At the GGA-PBEsol level, Au substituting for Pt in Y2PtSi3 in P6/mmm (1 in 4) shows a density of states within about 0.4 eV of the Fermi level of 0.337 states/eV per atom. According to r²SCAN, the (101̄1) face of Fe7 Zr6 in R3̄m (8.5 Å thin film) has a work function of 3.50 eV. According to HSE, a neutral indium antisite on the aluminum site (site 2 of 3) in ordered In₀.₂₅Ga₀.₃₇₅Al₀.₃₇₅Sb in P1 (32-atom cell, μi = μi(pure element)) has a defect formation energy of 0.21 eV. According to HSE, the (101̄1) face of Ce2 N2 Se1 in P3̄m1 (12.1 Å thin film) has a calculated smallest direct gap of 1.582 eV. According to HSEsol, the (101̄1) face of Ag1 Au2 Zn4 in R3̄m (7.4 Å thin film) has a work function of 4.29 eV. According to optPBE-vdW, a vanadium atom occupying a strontium lattice site in strontium tungsten oxide (SrWO₄) in C2/c (1-in-4 replacement) (remark: doubtful: it includes the strain energy of another functional's geometry) has a substitution energy of 5.33 eV. According to r2SCAN+D3(BJ), a neutral vacant rubidium site in Cs1 Pd1 Rb1 Se2 in Imm2 (35-atom cell, μi = μi(pure element)) has a defect formation energy of 2.68 eV. According to r²SCAN, a gallium atom occupying an indium lattice site in In1 N3 Sc2 in P2/m (1-in-4 replacement) has a lattice constant a of 5.550 Å, a lattice constant b of 3.197 Å, a lattice constant c of 7.817 Å, a mean distance from the doped site to its 6 nearest neighbours of 2.208 Å and a change in volume per atom of -2.158 %. According to r2SCAN+rVV10, an arsenic atom occupying a selenium lattice site (next to 1 Mn and 2 Pt) in a sheet of Mn1 Pt2 Se6 (1-in-18 replacement) has a substitution energy of 1.13 eV. According to HSE, the (1 1 0) face of Ag1 In5 in P4/mmm (4.6 Å thin film) has a density of states within about 0.2 eV of the Fermi level of 0.488 states/eV per atom. At the HSE level, a neutral scandium antisite on the lithium site in Li1 Pd1 Sc1 Sn1 in F4̄3m (32-atom cell, μi = μi(pure element)) (remark: doubtful: it includes the strain energy of another functional's geometry) shows a defect formation energy of 1.81 eV. At the HSE level, a neutral vacant nitrogen site (site 3 of 3) in C1 N1 Ti2 in P3m1 (48-atom cell, μi = μi(pure element)) (remark: doubtful: it includes the strain energy of another functional's geometry) shows a defect formation energy of 2.67 eV. At the GGA-PBEsol level, the (1 0 0) face of Ge1 Pr1 Ru1 in P4/nmm (4.2 Å thin film) shows a surface energy of 1.37 J/m². At the HISS level, the (112̄0) face of K1 Sc1 Se2 in R3̄m (5.9 Å thin film) shows a calculated band gap of 2.61 eV. At the HSE level, a neutral platinum antisite on the silver site (next to 5 Ag and 7 Pt) in Ag5 Pt7 in Pmm2 (Pt-rich limit, 36-atom supercell) (remark: doubtful: it includes the strain energy of another functional's geometry) shows a defect formation energy of 0.14 eV. At the PET-OMat-S (machine-learned potential) level, trirutile nickel(II) antimonate shows a lowest optical phonon at the zone centre (negative if imaginary) of 70.98 cm⁻¹.